r2SCAN gives LaRe4Ge2 in No. 136 a formation energy per atom of -0.18 eV atom⁻¹. r2SCAN gives LiZnSi in No. 194 a formation energy per atom of -0.10 eV atom⁻¹. r2SCAN gives Mg2Ni3P in No. 166 a ρ_calc of 5.61 g cm⁻³, a decomposition energy ΔE_d (compound minus competing phases) of -44 meV/atom, a crystal binding energy relative to isolated atoms of 3.94 eV atom⁻¹ and a density of states at the Fermi level of 0.53 per eV per atom. r2SCAN predicts that ThWB4 in No. 65 has a maximum zone-center phonon frequency without the nonanalytic correction of 863 cm^-1, a frequency of the lowest-lying optical mode of 125 cm^-1 and a root-mean-square vibrational frequency of 490 cm^-1. r2SCAN, of the electrons alone, at long wavelengths predicts that KGaS2 in R-3m has a RI of 2.326 and a birefringence of 0.359. vdW-DF3-opt2 predicts that AgMgCl3 in R-3 has a formation energy per atom of -1.46 eV atom⁻¹. r2SCAN gives SrCuTeF in No. 11 a ρ_calc of 5.97 g cm⁻³, a decomposition energy ΔE_d (compound minus competing phases) of 4 meV/atom and a crystal binding energy relative to isolated atoms of 4.33 eV atom⁻¹. PBEsol gives LaMgSn in I4/mmm a resistivity of a square wire of width 8 nm at 300 K of 83.2 micro-ohm cm. PBEsol, harmonic predicts that ZrGe in No. 63 (element: Ge) has a one-dimensional root mean square displacement of germanium atoms at 298 K (PBEsol) of 0.068 Å. r2SCAN+rVV10 gives Ca4NiN3 in No. 38 a plasma frequency ratio (largest/intermediate) of 5.2. DD-RSH-CAM with spin-orbit coupling predicts that NaTlCl3 in No. 146 has a calculated smallest vertical gap relative to the band gap E_g, both from DD-RSH-CAM of 0.52 eV. r2SCAN gives cubic Na3Sb a calculated minimum direct band gap of 1.14 eV. In the lab, Na3Sb (hexagonal, P63/mmc) shows a band gap of 1.1 eV (n-type photocathode).